Computed values

## RuSi in Pm-3m, under a constant hydrostatic tension of 2 GPa, in shear on (110) along [001], other stresses relaxed, stress and strain counted from the hydrostatic state
PBEsol results
remark: past the first instability in r2SCAN
true shear stress at a shear strain of 14%: 12.2 GPa
true shear stress at a shear strain of 17.5%: 14.3 GPa
true shear stress at a shear strain of 21%: 15.6 GPa
true shear stress at a shear strain of 24.5%: 16.2 GPa
true shear stress at a shear strain of 28%: 16.5 GPa
true shear stress at a shear strain of 31.5%: 16.4 GPa

## Pd₂Si (palladium silicide) in P-62m, No. 189, Fe₂P structure, sheared on the (01-10) plane in the [0001] direction, all other stresses zero
RPBE results
true shear stress at a shear strain of 1.4%: 1.26 GPa
true shear stress at a shear strain of 3.5%: 3.12 GPa
true shear stress at a shear strain of 7%: 6.07 GPa

## Ag in Fm-3m, No. 225, (001)[110] shear loading, all other σij = 0
RPBE results
true shear stress at a shear strain of 1.4%: 0.47 GPa
true shear stress at a shear strain of 3.5%: 1.15 GPa
true shear stress at a shear strain of 7%: 2.21 GPa
true shear stress at a shear strain of 10.5%: 2.97 GPa

## ZrO₂ (zirconium oxide) in Pca2₁, No. 29, polar orthorhombic structure with a > c > b, (001) plane sheared in the [100] direction, all other stresses relaxed to zero
RPBE results
true shear stress at a shear strain of 1.4%: 0.69 GPa
true shear stress at a shear strain of 2.4%: 1.09 GPa
true shear stress at a shear strain of 3%: 1.21 GPa
true shear stress at a shear strain of 3.5%: 1.18 GPa

## Ti2N in P42/mnm, anti-rutile-type structure, in shear on (010) along [001], other stresses relaxed
RPBE results
true shear stress at a shear strain of 1.4%: 1.91 GPa
true shear stress at a shear strain of 3.5%: 4.74 GPa
true shear stress at a shear strain of 7%: 9.33 GPa
true shear stress at a shear strain of 10.5%: 13.6 GPa
true shear stress at a shear strain of 14%: 17.2 GPa
true shear stress at a shear strain of 17.5%: 19.4 GPa

## intermetallic NiAl in Pm-3m, No. 221, (110)[001] shear test under a steady hydrostatic tensile preload of 2 GPa, otherwise free to deform, stress and strain zeroed after preloading
RPBE results
remark: past the first instability in r2SCAN
true shear stress at a shear strain of 21%: 13.8 GPa
true shear stress at a shear strain of 24.5%: 13.9 GPa
true shear stress at a shear strain of 28%: 13.5 GPa

## TiN (titanium nitride) in Fm-3m, No. 225, (111)[11-2] shear loading, all other σij = 0
r2SCAN results
true shear stress at a shear strain of 1.4%: 3.14 GPa
true shear stress at a shear strain of 3.5%: 7.74 GPa
true shear stress at a shear strain of 7%: 15.1 GPa
true shear stress at a shear strain of 10.5%: 22.4 GPa
true shear stress at a shear strain of 14%: 28.8 GPa

## Ge in Fd-3m, No. 227, ordered Sn-for-Ge substitution (1 per 16 Ge sites), cell formula Ge₁₅Sn, SG F-43m, charge 0, shear plane (111), shear direction [11-2], other σij = 0
PBEsol results
true shear stress at a shear strain of 1.4%: 0.50 GPa
true shear stress at a shear strain of 3.5%: 1.22 GPa
true shear stress at a shear strain of 7%: 2.28 GPa
true shear stress at a shear strain of 10.5%: 3.12 GPa
true shear stress at a shear strain of 14%: 3.72 GPa
true shear stress at a shear strain of 17.5%: 4.14 GPa

## NiGe (nickel germanide) in Pnma, No. 62, MnP-type, b < a < c, (101)[010] shear, all other stress components relaxed
r2SCAN results
true shear stress at a shear strain of 1.4%: 1.37 GPa
true shear stress at a shear strain of 3.5%: 3.37 GPa
true shear stress at a shear strain of 7%: 6.14 GPa
true shear stress at a shear strain of 8.8%: 6.95 GPa
true shear stress at a shear strain of 10.5%: 7.10 GPa